{"formula": "SnCl3 (tin chloride)", "sg": "R3", "xc": "r²SCAN+rVV10", "remark": "with a line 94% as strong at 287 cm⁻¹", "position of the strongest Raman peak between 150 and 450 cm⁻¹ [cm-1]": 315}
{"formula": "GaTeCl", "sg": "Pnnm", "case": "window: 150 450", "xc": "r²SCAN+rVV10", "position of the strongest Raman peak between 150 and 450 cm⁻¹ [cm-1]": 364, "Raman scattering efficiency of the strongest peak in the 150–450 cm⁻¹ range [10⁻⁹ per cm and steradian]": 593.7, "total Raman scattering efficiency in the 150–450 cm⁻¹ range (excluding LO modes) [10⁻⁹ per cm and steradian]": 825.9, "area fraction of the most intense Raman band in the 150–450 cm⁻¹ range among all bands above 50 cm⁻¹ (excluding longitudinal modes) [%]": 13, "maximum zone-center phonon frequency (no LO–TO splitting) [cm-1]": 369}